First-principles data

When Sb hopping along Si⁰-Si²⁺-O at a Si(110)/SiO2 interface, model A (entry 66: Si-Si 2.34 Å, Si-O-Si 151°) is calculated with hybrid DFT (HSE06), the formation energy E_f relative to the atom in bulk crystalline Si is 4.08 eV, the reaction energy of the hop is 1.04 eV and the migration energy is 1.07 eV.
When Si migration along the Si⁰–Si²⁺–O path at the Si(001)/SiO2 interface under +1.4% strain (model B, entry 46, Si–Si = 2.34 Å, ∠Si–O–Si = 150°) is calculated with HSE06 (CP2K, on relaxed structures, auxiliary basis: admm-tz2p), the formation energy E_f relative to the atom in bulk crystalline Si is 4.52 eV.
When the Ga jump along Si(0)-Si(2+)-O in model A of the SiO2/Si(001) interface (entry 57, with Si-Si bond length 2.32 Å and Si-O-Si bond angle 148°) is calculated with HSE06 (VASP, on relaxed structures, arrangements: 3), the formation energy E_f relative to the atom in bulk crystalline Si is 2.93 eV.
When phosphorus diffusing via Si⁰–Si³⁺–O at the SiO2/Si(001) interface (model A, entry 2, Si–Si bond length 2.33 Å, Si–O–Si bond angle 124°) is calculated with HSE06 (VASP, on relaxed structures, arrangements: 3), the formation energy E_f relative to the atom in bulk crystalline Si is 1.63 eV.
When F jump via Si(0)-Si(3+)-O (thick Si(001)/SiO2 interface, model H, entry #22, r(Si-Si) = 2.42 Å, θ(Si-O-Si) = 142°) is calculated with r2SCAN (CP2K, on a learned potential's structure), the formation energy E_f relative to the atom in bulk crystalline Si is -1.62 eV.
We ran hybrid DFT (HSE06) on one carbon atom moving along the Ge-O-Si⁴⁺ linkage (one Si⁴⁺ replaced by Ge) in the amorphous SiO2 network (model B, across 31, 138° Si-O-Si angle) and found that its formation energy E_f relative to the atom in bulk crystalline Si is 3.53 eV.
We ran PET-MAD (a learned potential) on S hopping along Si⁰-Si²⁺-Ge(for O) at a Si(001)/SiO2 interface, model B (entry 45: Si-Si 2.33 Å, Si-O-Si 149°) at +0.4% strain and found that its formation energy E_f relative to the atom in bulk crystalline Si is -0.92 eV.
We ran HSE06 (VASP, on relaxed structures, repeats: 2x1x1) on As migration along O–Si⁴⁺–O at the Si(111)/SiO2 interface (model A, site 8, Si–O–Si angles 131° and 117°) and found that its formation energy E_f relative to the atom in bulk crystalline Si is 3.78 eV.